ordered Zr0.5Ti0.5MoS4 in Cm, #8 | SCAN | mean density of states in a window of roughly ±0.4 eV centred on EF 0.539 states/eV per atom
LaNi in C2/m, #12 | optB88-vdW | mean density of states in a window of roughly ±0.4 eV centred on EF 1.227 states/eV per atom
MnCoPtAu in Pmmm | OFR2 (remark: not the ground state) | mean density of states in a window of roughly ±0.4 eV centred on EF 0.662 states/eV per atom | largest single-site spin moment (m_max) 3.980 μB
Nb3CrC4 in Pm-3m, #221 | HISS | mean density of states in a window of roughly ±0.4 eV centred on EF 0.214 states/eV per atom | spin polarization near the Fermi level -20.42 % | maximum zone-centre vibrational frequency of the computational cell 645.7 1/cm | largest single-site spin moment (m_max) 2.551 μB
Sr2Bi2Se7 in Imma, #74 | mTASK | mean density of states in a window of roughly ±0.4 eV centred on EF 0.264 states/eV per atom
ordered Nb2Te0.5S0.5 in Imma, #74 | r2SCAN+rVV10+SOC | mean density of states in a window of roughly ±0.4 eV centred on EF 0.585 states/eV per atom | energy relative to the composition-weighted average of Nb2Te and Nb2S in their P4/nmm forms -2.153 meV per atom
AuZn in Pmma | DFT (LDA) | mean density of states in a window of roughly ±0.4 eV centred on EF 0.236 states/eV per atom
Zr4TiHfN6 in P3m1 | LDA+SOC | mean density of states in a window of roughly ±0.4 eV centred on EF 0.334 states/eV per atom
V3Zn6Al2Ga in C2/m, #12, biaxial ε∥ = -1.5%, (001) plane | DFT-HSE06 | mean density of states in a window of roughly ±0.4 eV centred on EF 0.229 states/eV per atom | strain energy per atom 5.620 meV per atom | average of the two in-plane principal stresses (tension taken as positive) -4.536 GPa
ordered La3Zn2Al0.5In0.5 in I4/mmm, #139 | OFR2 | mean density of states in a window of roughly ±0.4 eV centred on EF 0.942 states/eV per atom
In2GaBSb4 in Pmm2, #25 | DFT-PBEsol | mean density of states in a window of roughly ±0.4 eV centred on EF 0.105 states/eV per atom | polycrystalline shear modulus in the Voigt-Reuss-Hill approximation 26.84 GPa | E_Hill 68.83 GPa | Poisson's ratio from the Hill-averaged bulk and shear moduli 0.282 | theoretical Vickers hardness (Hv, empirical model) 4.053 GPa | polycrystalline P-wave velocity 3.892 km s⁻¹
ordered MnGe0.5Si0.5As2 in I-4, #82 | DFT-PBEsol (remark: not the ground state) | mean density of states in a window of roughly ±0.4 eV centred on EF 0.569 states/eV per atom | spin polarization near the Fermi level -17.99 % | largest single-site spin moment (m_max) 3.660 μB